DFT results

Compound & Space group & Theory & Result \\
\hline
RbLiUTe3 & Cmcm & r2SCAN+rVV10 & average Bader volume of Rb 29.3 Å³; average Bader volume of Li 3.8 Å³; average Bader volume of U 22.9 Å³; average Bader volume of Te 49.4 Å³ \\
MgNi3Si2 & P63/mmc & r2SCAN & number of electrons in occupied 3d states per Ni atom 9.0; band center ε_3d − EF of occupied Ni states -2.70 eV; number of electrons in occupied 3p states per Si atom 3.2; band center ε_3p − EF of occupied Si states -4.71 eV \\
La3Ni3Ir & Cmcm & r2SCAN & cell volume per atom 21 A^3/atom \\
Y3Mg4Ag & P4/mmm & r2SCAN & magnetization M 0.1 Bohr magnetons per atom \\
Sr3AuSi2 & Pnma & r2SCAN & average Bader volume of Sr 22.3 Å³; average Bader volume of Au 31.0 Å³; average Bader volume of Si 40.0 Å³ \\
CsCr3O8 & Pnma & r2SCAN+U & number of electrons in occupied 5p states per Cs atom 6.0; DOS-weighted average of E − E_VBM over occupied Cs 5p states -6.32 eV; number of electrons in occupied 3d states per Cr atom 3.9; DOS-weighted average of E − E_VBM over occupied Cr 3d states -3.87 eV; number of electrons in occupied 2p states per O atom 4.7; DOS-weighted average of E − E_VBM over occupied O 2p states -3.01 eV \\
C10H8N2O4S & P-1 & HSE06 & calculated energy gap 3.1 eV \\
Na2Cu(SO4)2·6H2O & P21/c & r2SCAN & H–O nearest-neighbor distance 0.97 angstrom; S–O nearest-neighbor distance 1.47 angstrom; Cu–O nearest-neighbor distance 1.94 angstrom; Na–O nearest-neighbor distance 2.36 angstrom \\
BaZn2Al2 & I4/mmm & r2SCAN & number of electrons in occupied 5p states per Ba atom 6.0; band center ε_5p − EF of occupied Ba states -13.19 eV; number of electrons in occupied 3d states per Zn atom 10; band center ε_3d − EF of occupied Zn states -7.29 eV; number of electrons in occupied 3p states per Al atom 3.0; band center ε_3p − EF of occupied Al states -2.09 eV \\
Na2CaBiH & P4/mmm & r2SCAN & Na–H nearest-neighbor distance 2.36 angstrom; Ca–H nearest-neighbor distance 2.54 angstrom; Ca–Bi nearest-neighbor distance 3.33 angstrom \\
MgHfCuIn & P4mm & r2SCAN & imaginary part of the dielectric constant due to interband transitions at 0.5 eV 55; imaginary part of the dielectric constant due to interband transitions at 0.75 eV 55; imaginary part of the dielectric constant due to interband transitions at 1 eV 37; imaginary part of the dielectric constant due to interband transitions at 1.25 eV 25; imaginary part of the dielectric constant due to interband transitions at 1.5 eV 18; imaginary part of the dielectric constant due to interband transitions at 2 eV 21 \\
La4Pt3Si & Pmm2 & r2SCAN & ħω_p (intraband, unscreened) 3.48 eV; unscreened plasma energy (minimum over polarisation directions) 1.81 eV; lowest plasmon energy ħω_pl 12.13 eV; plasmonic quality factor −ε1/ε2 at 633 nm 0.04; percentage of solar radiation absorbed by an opaque slab 46 %; visible transmittance T_vis at a film thickness of 10 nm 31 % \\
MnAu6In & C2/m & r2SCAN & net magnetization 0.36 T; P(EF) -7 % \\
Li6FeCl8 & I4/mmm & r2SCAN+U & average spin moment per Fe atom including induced moments 4 μ_B \\
LaAgAu & P-6m2 & r2SCAN & bandwidth of hyperbolic dispersion 0.00 eV; average interband ε₂ between 800 and 2500 nm 39 \\
Ba2Pd2Ga & Immm & r2SCAN & imaginary part of the dielectric constant due to interband transitions at 3 eV 8.3; imaginary part of the dielectric constant due to interband transitions at 5 eV 4.7 \\